Calculated properties

V3Mo3Sb2 [R32], (10-10) surface, 4.1 Å film
functional: DFT-r2SCAN
electron work function: 4.1 eV

SbAsP6 [Pm]
functional: HSE06+D3(BJ)
theoretical E_gap: 0.0 eV

SnGe4Se2Te3(11-20) slab [R3m], film thickness 4.1 Å
functional: DFT-PBEsol
E_vac − E_CBM: 4.0 eV

TaV2 [P6_3/mmc], neutral vacancy on the Ta sublattice (v_Ta), supercell of 36 atoms, under tantalum-rich conditions
functional: DFT-r2SCAN
formation energy E_f: 6.5 eV

Ga3Al2P4Sb [Imm2], neutral P-on-Ga antisite (P_Ga) (site 1 of 3), 50-atom cell, μi = μi(pure element)
functional: PET-MAD-S 1.6 (machine-learned potential)
formation energy E_f: 2.7 eV

Ta4Mo3Ir [Pmmm], substitutional Hf on the Ta site (Hf_Ta) (next to 4 Ir and 4 Mo), 6.25% Hf doping
functional: r2SCAN+SOC
DOS within ~0.4 eV of EF: 0.523 states/eV per atom

Y6C2NTe3 [C2/m]
functional: PET-OMAD-S (machine-learned potential)
incompressibility: 96 GPa

Pd4AuIn3 [P4/mmm]
functional: DFT-r2SCAN
unit cell dimension a: 4.511 Å
c: 6.704 Å

Ba3TcO6(010) slab [C2/m], film thickness 6.0 Å
functional: DFT-r2SCAN
mean nearest-neighbor separation: 2.103 Å
film thickness t from the outermost nuclear positions: 4.653 Å
shortest interatomic distance: 1.770 Å

InSnI3(0001) slab [R-3], film thickness 7.8 Å
functional: EV93
E_vac − E_CBM: 2.4 eV

Co2Ga2Sn [P-3m1]
functional: DFT-PBEsol
mean atomic volume: 15 Å³ per atom

Sr2Ag4GaSn3 [C222]
functional: DFT-r2SCAN
DOS within ~0.4 eV of EF: 0.433 states/eV per atom